| Compound | Space group | Case | Method | Remark | Result |
|---|---|---|---|---|---|
| tetragonal Ti4CoPd | P4/mmm, #123 | neutral vacancy on the Co sublattice, 24 atoms per supercell | MVS | - | density of states within about 0.4 eV of the Fermi level 0.800 states/eV per atom; spin polarisation near the Fermi level 1.14 %; net spin moment of the cell 0.393 μB; largest spin moment on one atom 1.238 μB |
| Sr2CaAg6 | P6/mmm | - | r2SCAN meta-GGA | - | density of states within about 0.2 eV of the Fermi level 0.347 states/eV per atom |
| Fe6AlGa2B6 | C2/m | - | PBEsol+DMFT | - | largest lasting moment of a d shell in the paramagnet 0.746 μB; largest instantaneous moment of a d shell 1.815 μB; mass enhancement of the quasiparticles 2.212 |
| (10-10)-oriented trigonal RhCo surface | P-3m1, #164 | 11.3 Å thin film | HISS | - | computed band gap 0.00 eV |
| orthorhombic Ga3Al2P4Sb | Imm2, #44 | - | r2SCAN meta-GGA | - | lattice constant a 3.960 Å; lattice constant b 3.963 Å; lattice constant c 27.97 Å; density 3.850 g/cm³; mean distance to the nearest neighbour 2.405 Å; shortest distance between two atoms 2.385 Å |
| orthorhombic Zr3GeO8 | Fmm2, #42 | H-for-O substitution (4-fold site), 1 out of 16 | optB88-vdW | doubtful: it includes the strain energy of another functional's geometry | substitution energy 5.31 eV |
| monoclinic MnFe2PtCo2 | P2/m, #10 | - | DFT-LDA | - | net moment 2.17 μB/atom |
| hexagonal Ti2IrAl3 | P63/mmc, #194 | neutral Ir antisite on the Ti site, 36 atoms per supercell | DFT (PBEsol) | - | density of states within about 0.4 eV of the Fermi level 0.836 states/eV per atom; net spin moment of the cell 0.000 μB; largest spin moment on one atom 0.000 μB |